BiSbTe₃ (space group R3m) (at 2 GPa) was studied in rev-vdW-DF2, where its volume equals 32.3 Å³ per atom.
Within PET-MAD-S 1.6 (machine-learned potential), intermetallic W₄Mo₃ (space group Fmm2) (-2% uniaxial strain along [010]) is found to have a volume of 15.7 Å³ per atom.
Within rev-vdW-DF2, MnBr2 (space group C2/m) (at 4.5 GPa) is found to have a volume of 22.9 Å³ per atom.
Within r²SCAN, KNaAl₂Te₄ (potassium sodium aluminum telluride) (space group I422) (+3% uniaxial strain along [001], other dimensions held) is found to have an energy relative to the unstrained cell of 6.074 meV/atom and a uniaxial stress, positive in tension of 2.055 GPa.
YSeH (space group P6̄m2) (+1% biaxial strain in the (0001) plane) was studied in PBE0@PBE, where its calculated smallest direct gap equals 3.455 eV.
HfTiZr₂S₈ (hafnium titanium zirconium sulfide) (space group C2/m) was studied in PET-MAD-S 1.6 (machine-learned potential), where its formation energy equals -1.74 eV per atom.
Within PET-OMat-S (machine-learned potential), TaNbC₂ (tantalum niobium carbide) (space group Pmm2) is found to have a shear modulus (Hill average) of 103.4 GPa, a Young's modulus (Hill average) of 275.0 GPa, a Poisson's ratio (Hill average) of 0.330, a longitudinal speed of sound in a polycrystal of 6.204 km/s, a transverse speed of sound in a polycrystal of 3.124 km/s and an elastic Debye temperature of 459.8 K.
Within GGA-PBEsol, LiTaO3 (space group P4/mbm) is found to have a mean electron effective mass of 0.44 electron masses.